{"formula": "ordered W0.5Mo0.5S0.5Se1.5", "sg": "Pmn21, no. 31", "xc": "PBE+D3(BJ)", "unit-cell parameter a [Å]": 3.245, "cell length b [Å]": 12.62, "c-axis length [Å]": 5.615, "D_calc [g/cc]": 7.926, "mean nearest-neighbour distance [Å]": 2.487, "smallest first-neighbour distance of tungsten [Å]": 2.525}
{"formula": "Ru2Si", "sg": "P-62m, no. 189", "case": "external pressure of 5 GPa", "xc": "PBEsol", "unit-cell parameter a [Å]": 6.000, "c-axis length [Å]": 3.755, "D_calc [g/cc]": 9.796, "mean nearest-neighbour distance [Å]": 2.343, "average Ru-site bond length (first coordination sphere) [Å]": 2.613, "measured": "Ru2Si (orthorhombic, Pnma) at ambient pressure: density = 9.75 g/cm³"}
{"formula": "Ge3Si11", "sg": "Imm2, no. 44", "case": "external pressure of 1.5 GPa", "xc": "PBEsol", "unit-cell parameter a [Å]": 3.855, "cell length b [Å]": 3.855, "c-axis length [Å]": 38.10, "D_calc [g/cc]": 3.090, "mean nearest-neighbour distance [Å]": 2.354, "smallest first-neighbour distance of germanium [Å]": 2.374}
{"formula": "WMo2", "sg": "P-3m1", "xc": "PBEsol", "unit-cell parameter a [Å]": 4.438, "c-axis length [Å]": 2.720, "D_calc [g/cc]": 13.45, "mean nearest-neighbour distance [Å]": 2.716, "smallest first-neighbour distance of tungsten [Å]": 2.719, "maximum distance from W to its first-shell neighbors [Å]": 2.720}
{"formula": "MgSnZn2O4", "sg": "C2/m", "case": "at 4 GPa", "xc": "r2SCAN", "unit-cell parameter a [Å]": 10.05, "cell length b [Å]": 3.018, "c-axis length [Å]": 6.053, "D_calc [g/cc]": 6.173, "mean nearest-neighbour distance [Å]": 2.105, "smallest first-neighbour distance of magnesium [Å]": 2.104}
{"formula": "Ru5Cu3", "sg": "Im-3m, no. 229", "xc": "PBEsol", "unit-cell parameter a [Å]": 5.909, "D_calc [g/cc]": 11.20, "mean nearest-neighbour distance [Å]": 2.559, "smallest first-neighbour distance of ruthenium [Å]": 2.559, "maximum distance from Ru to its first-shell neighbors [Å]": 2.559}
{"formula": "ordered MoSSe0.25Te0.75", "sg": "Pm, no. 6", "case": "biaxially strained by -0.5% in the (001) plane", "xc": "r2SCAN+D3(BJ)", "unit-cell parameter a [Å]": 5.667, "cell length b [Å]": 3.298, "c-axis length [Å]": 13.68, "D_calc [g/cc]": 6.329, "mean nearest-neighbour distance [Å]": 2.481, "smallest first-neighbour distance of selenium [Å]": 2.536}
{"formula": "Cu2In5", "sg": "I4/mmm, no. 139", "case": "external pressure of 4 GPa", "xc": "PBE", "unit-cell parameter a [Å]": 3.212, "c-axis length [Å]": 27.79, "D_calc [g/cc]": 8.120, "mean nearest-neighbour distance [Å]": 2.927, "smallest first-neighbour distance of indium [Å]": 2.808, "maximum distance from In to its first-shell neighbors [Å]": 3.340}
{"formula": "TiCl4", "sg": "P2/c, no. 13", "xc": "PBE+D3(BJ)", "unit-cell parameter a [Å]": 6.110, "cell length b [Å]": 7.214, "c-axis length [Å]": 5.912, "D_calc [g/cc]": 2.541, "mean nearest-neighbour distance [Å]": 2.256, "β angle of the conventional unit cell [degrees]": 107.9, "measured": "TiCl4 (monoclinic, P21/c): density = 2.11 g/cm³ (X-ray diffraction)"}
{"formula": "ordered CdSe0.5Te0.5", "sg": "R3m, no. 160", "case": "biaxially strained by -3% in the (0001) plane", "xc": "PBE", "unit-cell parameter a [Å]": 4.400, "c-axis length [Å]": 45.49, "D_calc [g/cc]": 5.636, "mean nearest-neighbour distance [Å]": 2.723, "smallest first-neighbour distance of cadmium [Å]": 2.668, "maximum distance from Cd to its first-shell neighbors [Å]": 2.853}
{"formula": "ferroelectric LiTaO3", "sg": "R3c", "case": "-3% biaxial strain in the (0001) plane", "xc": "PBEsol", "unit-cell parameter a [Å]": 4.990, "c-axis length [Å]": 14.05, "D_calc [g/cc]": 7.757, "mean nearest-neighbour distance [Å]": 1.921, "smallest first-neighbour distance of lithium [Å]": 1.965, "maximum distance from Li to its first-shell neighbors [Å]": 2.225, "measured": "unstrained LiTaO3 (R3c): a = 5.154, c = 13.781 Å (298 K, melt Ta/Li ratio 0.95), density = 7.43 g/cm³"}
{"formula": "ordered W0.5Mo0.5S0.25Se1.75", "sg": "Pm, no. 6", "case": "biaxially strained by +4.5% in the (001) plane", "xc": "r2SCAN+D3(BJ)", "unit-cell parameter a [Å]": 5.941, "cell length b [Å]": 3.431, "c-axis length [Å]": 12.74, "D_calc [g/cc]": 7.316, "mean nearest-neighbour distance [Å]": 2.530, "smallest first-neighbour distance of sulfur [Å]": 2.440}
{"formula": "ScGe2SbTe5", "sg": "P3m1", "case": "+0.75% biaxial strain in the (0001) plane", "xc": "rev-vdW-DF2", "unit-cell parameter a [Å]": 4.246, "c-axis length [Å]": 16.96, "D_calc [g/cc]": 5.958, "mean nearest-neighbour distance [Å]": 2.939, "smallest first-neighbour distance of germanium [Å]": 2.916, "maximum distance from Ge to its first-shell neighbors [Å]": 3.109}
{"formula": "Pr3Mn9Ga2Ge3", "sg": "Pm", "xc": "PBE", "unit-cell parameter a [Å]": 9.661, "cell length b [Å]": 3.651, "c-axis length [Å]": 9.692, "β angle of the conventional unit cell [degrees]": 119.7}
{"formula": "Ga3Al3P5As", "sg": "Pmm2, no. 25", "xc": "PBE", "unit-cell parameter a [Å]": 3.922, "cell length b [Å]": 11.77, "c-axis length [Å]": 5.539, "D_calc [g/cc]": 3.376, "mean nearest-neighbour distance [Å]": 2.390}
{"formula": "ordered Co2Hf0.5Zr0.5Si2", "sg": "Cmmm, no. 65", "xc": "PBEsol", "unit-cell parameter a [Å]": 5.228, "cell length b [Å]": 9.552, "c-axis length [Å]": 5.228, "D_calc [g/cc]": 7.858, "mean nearest-neighbour distance [Å]": 2.346, "smallest first-neighbour distance of hafnium [Å]": 2.861}
{"formula": "Si3CGe2", "sg": "P3m1, no. 156", "case": "external pressure of 4 GPa", "xc": "PBEsol", "unit-cell parameter a [Å]": 3.586, "c-axis length [Å]": 9.040, "D_calc [g/cc]": 3.985, "mean nearest-neighbour distance [Å]": 2.129, "smallest first-neighbour distance of germanium [Å]": 2.285, "maximum distance from Ge to its first-shell neighbors [Å]": 2.357}
{"formula": "phenacite-type Ge3N4", "case": "biaxially strained by +1.2% in the (0001) plane", "xc": "PBEsol", "unit-cell parameter a [Å]": 8.191, "c-axis length [Å]": 3.081, "D_calc [g/cc]": 5.082, "mean nearest-neighbour distance [Å]": 1.855, "smallest first-neighbour distance of nitrogen [Å]": 1.854, "maximum distance from N to its first-shell neighbors [Å]": 1.873, "measured": "unstrained Ge3N4 (hexagonal): density = 5.25 g/cm³ (powder, 298 K); unstrained Ge3N4 (β, P63/m): a = 8.028, c = 3.077 Å"}
{"formula": "W2Ni3Si Laves phase", "case": "-0.5% strain applied along the [0001] axis", "xc": "PBE", "unit-cell parameter a [Å]": 4.757, "c-axis length [Å]": 7.508, "D_calc [g/cc]": 12.91, "mean nearest-neighbour distance [Å]": 2.465, "smallest first-neighbour distance of silicon [Å]": 2.339, "maximum distance from Si to its first-shell neighbors [Å]": 2.339}
{"formula": "BaSb2", "sg": "P21/m, no. 11", "case": "-3% strain applied along the [010] axis", "xc": "PBE", "unit-cell parameter a [Å]": 5.297, "cell length b [Å]": 4.327, "c-axis length [Å]": 9.609, "D_calc [g/cc]": 5.843, "mean nearest-neighbour distance [Å]": 3.141, "smallest first-neighbour distance of barium [Å]": 3.568}
{"formula": "Ga2AlSb3", "sg": "Imm2", "case": "-3% uniaxial strain along [100]", "xc": "PBEsol", "unit-cell parameter a [Å]": 4.212, "cell length b [Å]": 13.02, "c-axis length [Å]": 6.204, "D_calc [g/cc]": 5.189, "mean nearest-neighbour distance [Å]": 2.632, "smallest first-neighbour distance of aluminum [Å]": 2.643}
{"formula": "ScInAlN3", "sg": "I4mm", "xc": "PBEsol", "unit-cell parameter a [Å]": 3.153, "c-axis length [Å]": 13.14, "D_calc [g/cc]": 5.818, "mean nearest-neighbour distance [Å]": 2.078, "smallest first-neighbour distance of nitrogen [Å]": 2.034, "maximum distance from N to its first-shell neighbors [Å]": 2.427}
{"formula": "ordered YSc0.5In0.5N2", "sg": "P4mm, no. 99", "xc": "PBEsol", "unit-cell parameter a [Å]": 3.352, "c-axis length [Å]": 9.389, "D_calc [g/cc]": 6.195, "mean nearest-neighbour distance [Å]": 2.277}
{"formula": "Pt2CuAl6", "sg": "I4/mmm, no. 139", "case": "biaxially strained by +1.5% in the (001) plane", "xc": "PBE", "unit-cell parameter a [Å]": 4.223, "c-axis length [Å]": 17.49, "D_calc [g/cc]": 6.558, "mean nearest-neighbour distance [Å]": 2.557, "smallest first-neighbour distance of copper [Å]": 2.540, "maximum distance from Cu to its first-shell neighbors [Å]": 2.540}